Simulation summary

tetragonal ordered PbS0.5Se0.5(100) surface (space group #129), 13.0 Å film by PBEsol → surface energy σ 0.37 J/m²
orthorhombic MgLa2Ir4Si3 (space group #21), point defect Au_Ir (site 2 of 3), 1 in 12 by HISS → N(E) within ~0.4 eV of EF 0.428 states/eV per atom
Mg2IrSi2 (space group P4/mbm), neutral Mg vacancy, 40-atom cell, from the pure elements by OFR2 (remark: doubtful: it includes the strain energy of another functional's geometry) → formation energy E_f 1.60 eV
Ti5In (space group P-62m), (10-10) surface, 8.7 Å film by r2SCAN → N(E) within ~0.2 eV of EF 1.492 states/eV per atom
monoclinic ZnGa4Al5 (space group #10) by LDA → N(E) within ~0.2 eV of EF 0.405 states/eV per atom
orthorhombic ordered HgS0.4Te0.6 (space group #22), point defect Bi_Te (site 1 of 2), 1 in 9 by LDA → ΔE_sub 1.09 eV
orthorhombic BaSr3Ni2H8 (space group #38) by RPA@r2SCAN → E_form -0.41 eV/atom
LiH3Si2O6 (space group Fdd2) by r2SCAN+D3(BJ) → average high-frequency dielectric constant 2.373, long-wavelength refractive index n∞ averaged over polarisation directions 1.540